DFT results

Rb4CdZnSn2 (space group C2/m) was studied in r²SCAN (remark: without LO-TO splitting), where its highest Γ-point phonon frequency equals 220 cm-1.

Ni3Pd3Ga2 (space group Pmmm) was studied in r²SCAN (remark: without LO-TO splitting), where its highest Γ-point phonon frequency equals 253 cm-1.

Within PET-OMat-S (machine-learned potential), C15 Au2Pb (biaxial ε_∥ = -0.5%, (001) plane) (remark: without LO-TO splitting) is found to have a highest Γ-point phonon frequency of 168 cm-1.

Within MACE-MPA-0 (machine-learned potential), Y4SeS2 (space group R-3m) (remark: without LO-TO splitting) is found to have a highest Γ-point phonon frequency of 267 cm-1.

V4W (space group I4/m) was studied in PET-OMat-S (machine-learned potential) (remark: without LO-TO splitting), where its highest Γ-point phonon frequency equals 246 cm-1.

Within r²SCAN, YNb2Al4 (space group I4/mmm) (remark: without LO-TO splitting) is found to have a highest Γ-point phonon frequency of 383 cm-1.

Within HSE06+D3(BJ), C8H18N2O4 (space group C2/m) (at 6 GPa) (remark: without LO-TO splitting) is found to have a highest Γ-point phonon frequency of 3233 cm-1.

Fe5Pt3 (space group I4/mmm) was studied in HSE (remark: doubtful: the run may have ended in a false, metastable or unconverged electronic or spin state; without LO-TO splitting), where its highest Γ-point phonon frequency equals 252 cm-1.

Bi4O3Te3 (space group R3m) was studied in MACE-MPA-0+D3(BJ) (machine-learned potential) (remark: without LO-TO splitting), where its highest Γ-point phonon frequency equals 317 cm-1.

PuSb (space group P63/mmc) was studied in MACE-MPA-0 (machine-learned potential) (remark: without LO-TO splitting), where its highest Γ-point phonon frequency equals 125 cm-1.

Ca5Cd (space group C2/m) was studied in GGA-PBEsol (remark: without LO-TO splitting), where its highest Γ-point phonon frequency equals 166 cm-1.

Within PET-OMAD-S (machine-learned potential), RbRhS2 (space group R3m) (remark: without LO-TO splitting) is found to have a highest Γ-point phonon frequency of 324 cm-1.

Pb4HgS4Te (space group I4/m) was studied in MACE-MPA-0 (machine-learned potential) (remark: without LO-TO splitting), where its highest Γ-point phonon frequency equals 200 cm-1.

Within r²SCAN, YSc2AlN4 (space group Pmmm) (remark: without LO-TO splitting) is found to have a highest Γ-point phonon frequency of 657 cm-1.

Pt2Ni3CoAl6 (space group Amm2) was studied in PET-OMat-S (machine-learned potential) (remark: without LO-TO splitting), where its highest Γ-point phonon frequency equals 366 cm-1.

Within PET-OMat-S (machine-learned potential), TiNiC2 (space group P4/nmm) (remark: without LO-TO splitting) is found to have a highest Γ-point phonon frequency of 1294 cm-1.

Within GGA-PBEsol, CoNi3Cu4 (space group Cmm2) (remark: without LO-TO splitting) is found to have a highest Γ-point phonon frequency of 296 cm-1.

Li2Ga2Se3Te (space group C2) was studied in PBEsol+D3(BJ) (remark: without LO-TO splitting), where its highest Γ-point phonon frequency equals 387 cm-1.

Within MACE-MPA-0 (machine-learned potential), Ba3O (space group Cmme) (remark: without LO-TO splitting) is found to have a highest Γ-point phonon frequency of 393 cm-1.

Within GGA-PBEsol, CaLa2IrO6 (space group R-3) (remark: without LO-TO splitting) is found to have a highest Γ-point phonon frequency of 671 cm-1.

Within GGA-PBEsol, TiGaCl6 (space group R-3) (remark: without LO-TO splitting) is found to have a highest Γ-point phonon frequency of 283 cm-1.

Fe5BPb2 (space group I4/mcm) was studied in GGA-PBEsol (remark: doubtful: it relaxed to a cell whose proportions differ from the given one's by over 8%; without LO-TO splitting), where its highest Γ-point phonon frequency equals 519 cm-1.

Within PET-MAD-S 1.6 (machine-learned potential), Hg3Zn2CdSe3Te3 (space group Cm) (remark: without LO-TO splitting) is found to have a highest Γ-point phonon frequency of 204 cm-1.

AlB2-type VB2 (space group P6/mmm) (-1.6% biaxial strain in the (0001) plane) was studied in r²SCAN (remark: without LO-TO splitting), where its highest Γ-point phonon frequency equals 1000 cm-1.

Within HSE, Y3PdNiCuIn3 (space group P-6) (remark: without LO-TO splitting) is found to have a highest Γ-point phonon frequency of 190 cm-1.

NiMnSb2O8 (space group Cmmm) was studied in PET-OMat-S (machine-learned potential) (remark: without LO-TO splitting), where its highest Γ-point phonon frequency equals 704 cm-1.

Pt5Pd7 (space group Cm) was studied in SevenNet-0 (machine-learned potential) (remark: without LO-TO splitting), where its highest Γ-point phonon frequency equals 163 cm-1.

Within PET-OMat-S (machine-learned potential), MgTa2B6 (space group P6/mmm) (remark: without LO-TO splitting) is found to have a highest Γ-point phonon frequency of 862 cm-1.

Y2CoCu (space group P4/mmm) was studied in GGA-PBEsol (remark: not the ground state; without LO-TO splitting), where its highest Γ-point phonon frequency equals 192 cm-1.

SrYCuS2Se (space group Cmcm) was studied in PET-OMat-S (machine-learned potential) (remark: without LO-TO splitting), where its highest Γ-point phonon frequency equals 274 cm-1.

CdAuF5 (space group P-1) was studied in HSE (remark: without LO-TO splitting), where its highest Γ-point phonon frequency equals 610 cm-1.

Within PET-MAD-S 1.6 (machine-learned potential), LaAgAsF (space group P4/nmm) (remark: without LO-TO splitting) is found to have a highest Γ-point phonon frequency of 256 cm-1.